Computed values

Formula; Case; Theory; Remark; Core-level Br 3d5/2 binding-energy shift (relative to Br bonded to H in gaseous HBr, after adding the adsorbate-free surface's work function) [eV]; Initial-state part of the Br 3d5/2 shift (relative to Br bonded to H in gaseous HBr, after adding the adsorbate-free surface's work function) [eV]; Final-state (screening) part of the Br 3d5/2 shift (relative to Br bonded to H in gaseous HBr, after adding the adsorbate-free surface's work function) [eV]
bare RuAl(110); Br atom (bonded to H, and to Ru of the surface) of intact adsorbed HBr, coverage 1.00 per nm²; r2SCAN ΔSCF on r2SCAN+rVV10 geometries; "not checked against measurements; at best metastable, as a reacted form is lower"; -1.86; 1.50; -3.36